| formula | system | theory | remark | segregation energy referenced to the identical defect in bulk NiSi2 (negative values favor segregation) [eV] |
|---|---|---|---|---|
| diffusion of the interstitial O along the coincidence interface of Si-terminated NiSi2(111) with Si-terminated 3C-SiC(111) | matched at 9:13 surface cells, rotated by 13.9°, SiC strained by 2.9% and 2.9% | RPBE | the same calculation in r2SCAN missed its lab check; an idealized interface | -2.08 |